First-principles data

With HSE12, we obtain for hexagonal VFeSb [P63/mmc, no. 194] (remark: doubtful) a spin polarization near the Fermi level of -58.29 % and a largest local magnetic moment (spin contribution) of 3.276 Bohr magnetons.

Calculations on tetragonal CsLiSe [P4/nmm, no. 129] with DFT-HSE06 yield a calculated lowest direct bandgap of 3.366 eV.

With PET-OMAD-S (machine-learned potential), we obtain for cubic PdAgZn2 [Fm-3m, no. 225] (remark: without LO-TO splitting) a maximum zone-center phonon frequency (no LO-TO splitting) of 182 1/cm.

Calculations on rhombohedral Zn2AlBiO6 [R3, no. 146] with DFT-HSE06 yield a mean atomic volume of 11 Å³/atom.

With MACE-MPA-0 (machine-learned potential), we obtain for LaZrBiO6 [P312] a Voigt–Reuss–Hill shear modulus of 43.81 GPa, a Hill-averaged Young's modulus of 116.6 GPa, a single-crystal elastic constant C11 of 205.2 GPa, a single-crystal elastic constant C12 of 109.8 GPa, a single-crystal elastic constant C13 of 84.83 GPa and a single-crystal elastic constant C33 of 119.4 GPa.

With DFT (LDA), we obtain for tetragonal HfGeO4 (hafnium germanate) [I41/amd, no. 141] a Debye characteristic temperature from elastic data of 518.3 K.

Calculations on Ta5As2P3 [P-6m2] with DFT-r2SCAN (remark: doubtful) yield a basal-plane resistivity due to electron-phonon scattering at room temperature of 32.67 μΩ·cm, a phonon-limited resistivity along the c axis at room temperature of 14.87 μΩ·cm, a dimensionless electron–phonon coupling λ_el-ph of 0.078 and an electronic mean free path ℓ at room temperature of 24.51 nm.

Calculations on orthorhombic TiNiB [Cmcm, no. 63] with DFT-HSE06 (remark: doubtful: it includes the strain energy of another functional's geometry) yield a ΔE_f of -0.7 eV per atom.

With DFT-HSE06, we obtain for L10 VIr [P4/mmm, no. 123] (under +1.8% shear between [110] and [001]) a softest optical mode frequency at q = 0 (negative if unstable) of 176.4 1/cm.

Calculations on triclinic CuNb2O6 (copper(II) niobate) [P-1, no. 2] with DFT-PBEsol (remark: not the ground state) yield a compression modulus of 106 GPa.

With DFT-HSE06, we obtain for tetragonal Y2CuAl [P4/mmm, no. 123] a ΔE_f of -0.4 eV per atom.

Calculations on rhombohedral NaBi2TaO6 [R3, no. 146] (under biaxial strain of -1.5% in the (10-10) plane) with DFT-r2SCAN (remark: without LO-TO splitting) yield a maximum zone-center phonon frequency (no LO-TO splitting) of 734 1/cm.

With rMS-RPBEl, we obtain for gamma-germanium(IV) nitride (+2% [001] uniaxial strain) a mean atomic volume of 10 Å³/atom.

With N12, we obtain for tetragonal CuTlI4 [I-4, no. 82] (remark: doubtful: it relaxed to a cell whose proportions differ from the given one's by over 8%) a ΔE_f of -0.3 eV per atom.

Calculations on tetragonal Ba2Al7Ge [P-4m2, no. 115] with DFT-PBEsol yield a compression modulus of 56 GPa.

Calculations on monoclinic NaSr2AcTeSe3 [Pm, no. 6] with DFT-PBEsol yield a reciprocal of the direction-averaged inverse hole effective mass of 0.608 m0, a Voigt–Reuss–Hill shear modulus of 23.91 GPa, a Hill-averaged Young's modulus of 60.07 GPa, a highest phonon frequency at q = 0 for the cell used in the calculation of 167.8 1/cm, an energy of mixing ΔE_mix (reference states: NaSr2AcTe4 and NaSr2AcSe4, both in space group P2/m) of 2.849 meV atom⁻¹ and a ν_VRH of 0.256.